DFT (r2SCAN) predicts that In2Sn5 [Immm] has a ΔH<sub>f</sub> of 0.17 eV atom⁻¹.
r2SCAN+rVV10 predicts that Bi<sub>3</sub>GaS<sub>3</sub>TeSe<sub>2</sub> [Pm, #6] has an electron effective mass m* of 0.34 mₑ.
hybrid DFT (HSE06) gives the (110) surface plane of ScIrCoIn [F-43m, #216] (4.4-Å-thick slab) a work function φ of 3.57 eV.
MACE-MPA-0 (machine-learned potential) gives a neutral C interstitial in Ba8Sr6Ir [R-3] (30-atom cell, from the pure elements) an energy of formation of 1.10 eV.
r2SCAN+D3(BJ) gives a Hf-on-Bi substitution in kawazulite (Bi<sub>2</sub>Te<sub>2</sub>Se) (sublattice concentration 1/14) (remark: doubtful) a substitutional energy of -1.71 eV.
DFT-PBEsol gives the (10-10) surface plane of Mg<sub>2</sub>Cu<sub>3</sub>P [P6<sub>3</sub>/mmc, #194] (12.9-Å-thick slab) a γ<sub>surf</sub> of 1.21 J/m^2.
hybrid DFT (HSE06) predicts that the (001) surface plane of CaBi<sub>2</sub>O<sub>4</sub> [C2/m, #12] (18.3-Å-thick slab) has an ionisation energy of 6.27 eV.
r2SCAN+rVV10 predicts that a neutral W vacancy (site 1 of 4) in ordered WS<sub>0.5</sub>Se<sub>1.5</sub> [P3m1, #156] (calculated in a cell of 48 atoms) has a mean outward relaxation of the nearest neighbours around the defect of -0.016 Å and a max. displacement of host atoms of 0.095 Å.